FrAgCu2Se2 [C2/m, No. 12], +2% biaxial strain parallel to (010), zero out-of-plane strain by r²SCAN+D3(BJ) -> frequency of the lowest Γ-point optical mode (negative values denote imaginary frequencies) 41.52 1/cm, ε_∞ (isotropic average) 4.769, zero-frequency electronic refractive index (directional average) 2.184
Ta4Rh [I4/m] by DFT-r2SCAN -> formation enthalpy -0.24 eV per atom
Hf5ZrGa3N3 [Cm, No. 8] by PET-OMAD-S (machine-learned potential) -> volume per atom 15.3 Å³/atom
NiAs-type TiSe, biaxially strained by +1% in the (11-20) plane by DFT (LDA) (remark: doubtful) -> mean magnitude of the group velocity on the Fermi surface 2.318 10⁵ m/s
Rh4Sb3AsSe4 [R3] by DFT-HSE06 -> volume per atom 19.1 Å³/atom
BaNiZnCl6 [P312, No. 149] by DFT-PBEsol -> electron effective mass 3.61 m_e
Zn4S2SeTe [Pm, No. 6], +0.8% [100] uniaxial strain by PET-MAD-S 1.6+D3(BJ) (machine-learned potential) -> volume per atom 22.2 Å³/atom
Cs2H6GeO6 [R-3, No. 148] by DFT-r2SCAN -> formation enthalpy -1.41 eV per atom
GeS2 [I-42d, No. 122], +1.2% [110] uniaxial strain by DFT-PBEsol -> theoretical direct band gap 2.586 eV
alpha-NaCoO2 by DFT-PBEsol (remark: doubtful: two programs disagree under PBEsol) -> theoretical band gap 0.84 eV
LaMg4Ge3 [P4/mmm, No. 123], in the SrMg4Ge3 lattice by DFT-HSE06 -> theoretical band gap 0.00 eV
La2ZrNbGe2 [Immm, No. 71] by DFT-r2SCAN -> near-Fermi-level density of states (DOS, window half-width ≈ 0.2 eV) 0.927 states/eV per atom
SrLuCuSe2S [Cmc21] by DFT-PBEsol (remark: doubtful) -> ε_∞ (isotropic average) 7.558, zero-frequency electronic refractive index (directional average) 2.749
IrPdSi [F-43m, No. 216] by DFT-r2SCAN -> lattice parameter along the a axis 5.634 Å, calculated density 12.13 g/cm3, average nearest-neighbor distance 2.440 Å
HfOsIrAl [F-43m, No. 216] by PET-OMAD-S+D3(BJ) (machine-learned potential) -> volume per atom 14.8 Å³/atom
Ag2La3In [P4/mmm], on the lattice of Mg2La3In by BEEF-vdW -> theoretical band gap 0.00 eV